{"formula": "β-SiC", "case": "point defect Ni_{Si}, 3C polytype, charge +1, spin 1/2, about C3v symmetry, nucleus: Si with 4 C at 1.88 to 1.89 Å, 3.07 Å from the atom with the most spin, mean of 3 alike", "xc": "DD-PBE0 on HSE06 geometries", "remark": "the isotropic part lacks core polarization", "isotropic HFCC of ²⁹Si [MHz]": 12.1, "²⁹Si anisotropic HFCC A_aniso (A∥ = A_iso + 2A_aniso) [MHz]": 0.13}
{"formula": "Si", "case": "(Se_{Si}–Cl_{i}) defect complex, charge 0, spin 1/2, about Cs symmetry, nucleus: Si with 4 Si at 2.35 to 2.37 Å, 5.82 Å from the atom with the most spin, mean of 2 alike", "xc": "r2SCAN on HSE06 geometries", "remark": "probably depends on the cell's size; sensitive to the k-mesh; the isotropic part lacks core polarization", "isotropic HFCC of ²⁹Si [MHz]": -18.9, "²⁹Si anisotropic HFCC A_aniso (A∥ = A_iso + 2A_aniso) [MHz]": -0.40}
{"formula": "β-Si3N4", "case": "point defect Pd_{Si}, charge +1, spin 1/2, about Cs symmetry, nucleus: Si with 4 N at 1.71 to 1.75 Å, 3.13 Å from the atom with the most spin", "xc": "PBEsol on HSE06 geometries", "remark": "the isotropic part lacks core polarization", "isotropic HFCC of ²⁹Si [MHz]": -5.23, "²⁹Si anisotropic HFCC A_aniso (A∥ = A_iso + 2A_aniso) [MHz]": -1.18}
{"formula": "α-quartz SiO2", "sg": "P3221", "case": "interstitial Ir, charge +2, spin 1/2, about C1 symmetry, nucleus: Si with 4 O at 1.58 to 1.68 Å, 2.94 Å from the atom with the most spin", "xc": "DD-PBE0 on HSE06 geometries", "remark": "the isotropic part lacks core polarization", "isotropic HFCC of ²⁹Si [MHz]": 2.93, "²⁹Si anisotropic HFCC A_aniso (A∥ = A_iso + 2A_aniso) [MHz]": 0.42}